At the DFT-PBEsol level, Al1 B7 N4 P4 [P3m1] shows a N(E) within ~0.4 eV of E_F of 0.037 states/eV per atom, a shear modulus (VRH average) of 136.9 GPa, a Young's modulus (Voigt–Reuss–Hill average) of 335.1 GPa, a C11 of 362.6 GPa, a C12 of 126.6 GPa and a C13 of 71.11 GPa.

At the DFT-HSE06 level, BaTa2O6 [P4/mmm] shows a calculated smallest valence-to-conduction band gap at the same k-point of 4.017 eV. In experiments on BaTa2O6 (tetragonal, P4/mbm), the band gap is 3.8 eV.